Compound & System & Method & Remark & Binding energy E$_{b}$ of the carbon 1s level with respect to the vacuum level of the surface without adsorbates (calibrated to one measured line) [eV] \\
\hline
α-cristobalite SiO2(101) with 4.9 single silanols per nm² & C atom (bonded to 3 C and Y; one of 3 alike) of intact adsorbed Y(EtCp)3, coverage 0.61 per nm² & r2SCAN ΔSCF on r2SCAN+rVV10 geometries & its lab check passed, but had no case like this & 289.03 \\
bare β-Si3N4(10-10) & C atom (in CH3Ga; bonded to 3 H and Ga) of reacted GaMe3 (split into CH3Ga (on N) and 2 × CH3 (on Si)), coverage 0.76 per nm² & HSE06 ΔSCF on r2SCAN+rVV10 geometries & its lab check passed, but had no case like this; other products may be lower & 290.62 \\